Simulation summary

Ca4Si2Se7S [Pm], under biaxial strain of +0.8% in the (100) plane; vdW-DF; calculated energy band gap: 2.50 eV
Cs2SnBrCl3I2 [Fmm2]; r²SCAN; lattice constant a: 10.55 Å; lattice parameter b: 11.29 Å; length of lattice vector c: 11.42 Å; crystal density: 4.024 g/cm3; average nearest-neighbor distance: 2.885 Å; shortest Cs–X distance (X in the first shell): 3.871 Å